Computed values

We ran RPBE//rev-vdW-DF2 on Ti(C₆H₆)(NH₂)(ads) → Ti(NH₂)(ads) + C₆H₆(ads) on mixed-terminated (N/Ti) TiN(100) (remark: this method puts whole depositions too far uphill) and found that its ΔE of reaction with adsorbates at infinite separation is 1.61 eV.
When the reaction Zn(N(CH3)2)(C2H5)* → Zn(N(CH3)2)* + C2H5* on Mo(110) is calculated with rev-vdW-DF2 (remark: this method puts whole depositions too far uphill), the ΔE of reaction with adsorbates at infinite separation is -0.70 eV.
When CH₂NH₂* → CH₂* + NH₂* on Al-terminated γ-TiAl(110) is calculated with r2SCAN+rVV10//rev-vdW-DF2 (remark: not checked against measurements; the slab's lower magnetic state isn't used), the ΔE of reaction with adsorbates at infinite separation is -1.23 eV.
When the surface reaction Ti(CH₃)₂_ads → Ti(CH₃)_ads + CH₃_ads on C54 TiSi₂(111), Si termination is calculated with RPBE//rev-vdW-DF2 (remark: this method puts whole depositions too far uphill), the ΔE of reaction with adsorbates at infinite separation is -0.42 eV.
We ran rev-vdW-DF2 on the CH₃NH_ads → CH₃N_ads + H_ads step on the Ru/Si-terminated surface of CsCl-type RuSi(110) (remark: not checked against measurements) and found that its ΔE of reaction with adsorbates at infinite separation is -0.19 eV.
When the reaction TiI4* + AlI3* → AlI4* + TiI3* on Al-terminated Al3Ti(110) is calculated with RPBE//rev-vdW-DF2 (remark: this method puts whole depositions too far uphill; a pose with a barely broken bond is lower), the ΔE of reaction with adsorbates at infinite separation is 0.64 eV.
When hydrogen transfer from adsorbed SiH₂I₂ to the Si-terminated TiSi(210) surface (b < c < a setting) to form adsorbed SiHI₂ is calculated with optB88-vdW//rev-vdW-DF2 (remark: not checked against measurements; a bond is so stretched that an adsorbate may be little more than its pieces), the ΔE of reaction with adsorbates at infinite separation is -0.25 eV.
We ran optB88-vdW//rev-vdW-DF2 on H₂O(ads) → OH(ads) + H(ads) on Rh(111) at an O precoverage of 11.9 nm⁻² (A = 1.01 nm²) (remark: not checked against measurements) and found that its ΔE of reaction with adsorbates at infinite separation is 1.41 eV.
When the reaction CH2C(O)O* + O* → CHC(O)O* + OH* on Ru(10-15) is calculated with r2SCAN+rVV10//rev-vdW-DF2 (remark: not checked against measurements), the ΔE of reaction with adsorbates at infinite separation is 0.28 eV.
We ran rev-vdW-DF2//r2SCAN+rVV10 on the reaction N-H* + Ru(EtCp)2 → N-Ru(EtCp)* + EtCpH (Ru(EtCp)2 = bis(ethylcyclopentadienyl)ruthenium) at a full inhibitor layer of HCOOH (bound by HCOOH + NH2* → CHO2* + NH3; 4.3 per nm²), less one molecule per cell, on a-Si₃N₄ with 4.3 NH₂/nm² and 4.3 NH/nm² (supercell area of 1.16 nm²) (remark: not checked against measurements; its edge-sharing tetrahedra may be unusually reactive; one patch of a glass that a learned potential made; the slab has a lower form) and found that its reaction energy from the separated reactants to the adsorbed products is 0.91 eV.
We ran rev-vdW-DF2//r2SCAN+rVV10 on the reaction PCl3 → PCl2* + Cl* on amorphous HfO2 with 6.7 OH per nm² (1.19 nm² cell) (remark: not checked against measurements; one patch of a glass that a learned potential made; other bonds change too) and found that its reaction energy from the separated reactants to the adsorbed products is -1.75 eV.
We ran rev-vdW-DF2 on CH₃CH(CH₃)NCH₂* → CH₃CH(CH₃)NCH* + H* on the Si-terminated CoSi₂(111) surface (remark: not checked against measurements) and found that its ΔE of reaction with adsorbates at infinite separation is -0.19 eV.
When the reaction CHCHCCHCH* + O* → CHCHCCHC* + OH* on Ni(111) is calculated with r2SCAN+rVV10//rev-vdW-DF2 (remark: not checked against measurements), the ΔE of reaction with adsorbates at infinite separation is 0.17 eV.
When the reaction Ir(cyclo[C(CHCH3)CHCHCHCH])* → Ir* + cyclo[C(CHCH3)CHCHCHCH]* on Al/Ir-terminated IrAl(110) is calculated with RPBE//rev-vdW-DF2 (remark: this method puts whole depositions too far uphill), the ΔE of reaction with adsorbates at infinite separation is 0.82 eV.
When the reaction Si-O + HF → Si-F + H-O of one molecule with one Si-O bond in Hf₂Si₂O₅N₂ (amorphous) (for one 1.62 Å Si–O bond selected for low transition-state energy, attacked Si coordinated by 3 O and 1 N, leaving O by 2 Si, Si–O–Si angle 132°) is calculated with r2SCAN+rVV10 (remark: this method missed its lab check on reaction energies; a learned potential made the glass; other bonds change too; the search is unsure in glasses with a metal; the molecule splits at another bond first; the attacked bond doesn't fully break), the E(product) − E(empty glass) − E(free molecule) is -0.93 eV.
We ran rev-vdW-DF2 on r2SCAN+rVV10 geometries on the reaction Si-N + H2 → Si-H + H-N of one molecule with one Si-N bond in Si-rich a-SiN:H with 13 at.% H (Si₅₂N₅₆H₁₆ model) (for one representative 1.75 Å Si–N bond, attacked Si coordinated by 4 N, leaving N by 3 Si, at 125° and 127° to the breaking bond) (remark: the same calculation in r2SCAN+rVV10 missed its lab check on reaction energies; the glass is a bond-switching model) and found that its E(product) − E(empty glass) − E(free molecule) is 1.08 eV.
When the reaction O-Hf(OEt)3* → O-HfH(OEt)2* + MeCH=O (β-hydride elimination; following O-H* + Hf(OEt)4 → O-Hf(OEt)3* + EtOH; the grafted Hf is bonded to one O and one OH of the surface) on α-cristobalite SiO₂(101) terminated by 4.9 non-geminal single silanol groups per nm² (surface supercell of 1.63 nm²) is calculated with ωB97M-V//r2SCAN+rVV10 (remark: not checked against measurements), the energy of reaction to the separated products is 2.78 eV, the reaction energy ΔE before by-product desorption, products adsorbed is 1.89 eV and the desorption energy of the gas-phase product is 0.90 eV.
We ran r2SCAN+rVV10//rev-vdW-DF2 on the reaction H2* + Cl* → HCl* + H* on Ni-terminated δ-Ni2Si(100) (axes b < a < c) (remark: not checked against measurements) and found that its ΔE of reaction with adsorbates at infinite separation is 1.20 eV.
When the reaction C2H6* → C2H5* + H* on Si-terminated NbSi2(10-12) is calculated with rev-vdW-DF2 (remark: not checked against measurements), the ΔE of reaction with adsorbates at infinite separation is -0.42 eV.
When the reaction Mo(CH3C(CH2)(CH3)N)* → Mo* + CH3C(CH2)(CH3)N* on Si-terminated tetragonal MoSi2(112) is calculated with rev-vdW-DF2 (remark: this method puts whole depositions too far uphill; the surface itself rearranges), the ΔE of reaction with adsorbates at infinite separation is -0.03 eV.
When the reaction WF6 → WF5* + F* on clean (0001) surface of cobalt (supercell area of 0.84 nm²) is calculated with optB88-vdW//r2SCAN+rVV10 (remark: not checked against measurements), the reaction energy to the adsorbed products relative to the separated reactants (annealed surface) is -0.62 eV.
When iodine transfer from adsorbed SiIN(CH₃)₂ to the Si-terminated HfSi(210) surface (b < c < a setting) to form adsorbed SiN(CH₃)₂ is calculated with r2SCAN+rVV10//rev-vdW-DF2 (remark: not checked against measurements), the ΔE of reaction with adsorbates at infinite separation is -0.19 eV.
We ran RPBE//rev-vdW-DF2 on the reaction Mo((CH3)3CN)2(N(CH3)2)2(NH3)* → Mo((CH3)3CN)2(N(CH3)2)(NH3)* + N(CH3)2* on Mo/N-terminated β-Mo2N(001) (remark: this method puts whole depositions too far uphill; the program warned about an electronic state) and found that its ΔE of reaction with adsorbates at infinite separation is -0.97 eV.
When the reaction Si-O + NH3 → Si-NH2 + H-O of one molecule with one Si-O bond in amorphous Si₃₆F₈O₆₈ representing fluorosilicate glass (SiOF) with 7 at.% F (one bond chosen as representative, 1.62 Å long, coordination 4 O at the attacked Si and 2 Si at the leaving O, angle at that O 142°) is calculated with r2SCAN+rVV10 (remark: this method missed its lab check on reaction energies; the glass is a bond-switching model), the E(product) − E(empty glass) − E(free molecule) is 0.83 eV.
When the reaction MeCpH* → (MeCp)* + H* on Ir(111) (MeCpH: 1-methylcyclopentadiene) is calculated with r2SCAN+rVV10//rev-vdW-DF2 (remark: not checked against measurements), the ΔE of reaction with adsorbates at infinite separation is -0.45 eV.
We ran ωB97M-V//r2SCAN+rVV10 on the reaction [C6H6N]* + Ru(tmm)(CO)3 → [C6H6N]Ru(tmm)(CO)2* + CO (Ru(tmm)(CO)3 = tricarbonyl(trimethylenemethane)ruthenium) at a full inhibitor layer of aniline (bound by aniline + OH* → C6H6N* + H2O; 4.5 per nm²), less one molecule per cell, on amorphous Al₂O₃ surface bearing 7.2 OH groups per nm² (supercell area of 1.11 nm²) (remark: not checked against measurements; one patch of a glass that a learned potential made; the slab has a lower form) and found that its reaction energy from the separated reactants to the adsorbed products is 0.51 eV and its reaction energy from the separated reactants to the separated products is 0.67 eV.
We ran rev-vdW-DF2 on the reaction AlCpI2* → AlI2* + (Cp)* on Al-terminated Al3Ta(110) (remark: this method puts whole depositions too far uphill) and found that its ΔE of reaction with adsorbates at infinite separation is 0.28 eV.
When the reaction Ni(CH3NC(CH3)NCH2)(Me-amd)* → Ni(Me-amd)* + CH3NC(CH3)NCH2* on Al/Ni-terminated NiAl(110) (Me-amd: N,N'-dimethylacetamidinate) is calculated with r2SCAN+rVV10//rev-vdW-DF2 (remark: this method puts whole depositions too far uphill), the ΔE of reaction with adsorbates at infinite separation is 0.03 eV.
We ran r2SCAN+rVV10//rev-vdW-DF2 on the reaction Cu(hfac)* → Cu(CF3C(O)CC(CF3)O)* + H* on Al-terminated θ-CuAl2(001) (hfac: hexafluoroacetylacetonate) (remark: this method puts whole depositions too far uphill) and found that its ΔE of reaction with adsorbates at infinite separation is 1.15 eV.
When the reaction RuCp2* + H* → Ru(Cp)* + CpH* on Al-terminated RuAl(100) is calculated with RPBE//rev-vdW-DF2 (remark: this method puts whole depositions too far uphill), the ΔE of reaction with adsorbates at infinite separation is -1.42 eV.
When the reaction Cu(P(CH3)3)(acac)* + O* → Cu(CH3C(O)CHC(CH2)O)(P(CH3)3)* + OH* on Cu(111) (acac: acetylacetonate) is calculated with r2SCAN+rVV10//rev-vdW-DF2 (remark: this method puts whole depositions too far uphill), the ΔE of reaction with adsorbates at infinite separation is -0.44 eV.
We ran optB88-vdW//rev-vdW-DF2 on the reaction CH2CCHC* → CHCCHC* + H* on Ni/Si-terminated NiSi(010) (axes b < a < c) (remark: not checked against measurements; the surface itself rearranges) and found that its ΔE of reaction with adsorbates at infinite separation is 0.68 eV.